| Compound | Symmetry | experiment | Functional | Remark | Result |
|---|---|---|---|---|---|
| Na$_{2}$B$_{3}$O | I4/mmm, #139 | - | HSE06 | - | calculated E$_{g}$ (direct) 2.41 eV |
| lithium cobalt chromium oxide LiCo$_{2}$CrO$_{4}$ | P$\bar{1}$, #2 | - | r2SCAN+U | - | magnetic moment per atom 0.75 μ_B/atom |
| copper germanate | Pnma, #62 | - | r2SCAN | - | maximum local magnetic moment 0.64 μB; μ$_{0M}$ 0.00 T; energy of the lowest non-ferromagnetic order relative to the ferromagnetic state -49 meV per magnetic atom |
| copper zirconium fluoride Cu$_{3}$ZrF$_{13}$ | Cm, #8 | - | r2SCAN | - | formation energy -2.30 eV per atom |
| nickel technetium oxide NiTc$_{2}$O$_{8}$ | P$\bar{3}$, #147 | - | r2SCAN | the magnetic order is undecided | maximum local magnetic moment 1.62 μB; μ$_{0M}$ 0.14 T; energy of the lowest non-ferromagnetic order relative to the ferromagnetic state 0.0 meV per magnetic atom |
| B-type yttria | - | Y2O3 (Ia-3): electronic permittivity 3.7 (square of refractive index) | r2SCAN | - | electronic contribution to the dielectric constant from r2SCAN 4.03 |
| sodium cuprate(III) | Cmcm, #63 | - | r2SCAN | - | magnetic moment per atom 0.00 μ_B/atom |
| Rb$_{2}$VOCl$_{4}$ | P4mm, #99 | - | r2SCAN+U | - | D$_{calc}$ 2.78 g/cm^3; decomposition energy ΔE$_{d}$ (compound minus competing phases) -37 meV/atom |
| potassium platinum germanide KPt$_{4}$Ge$_{2}$ | Cmmm, #65 | - | r2SCAN | - | D$_{calc}$ 12.51 g/cm^3; cohesive energy per atom 4.85 eV per atom; N(E$_{F}$) 0.37 per eV per atom |
| Cs2Ag2GeTe4 | Ibam | - | r2SCAN+rVV10 | - | D$_{calc}$ 5.62 g/cm^3; decomposition energy ΔE$_{d}$ (compound minus competing phases) -1 meV/atom; cohesive energy per atom 3.03 eV per atom |
| Ca$_{2}$PH | R$\bar{3}$m, #166 | - | DD-r2SCANH | - | calculated band gap 2.29 eV |
| cesium potassium lithium bromide Cs$_{2}$KLiBr$_{4}$ | P4$_{2}$/mcm, #132 | - | r2SCAN+rVV10 | - | cell volume per atom 36.9 Å3/atom |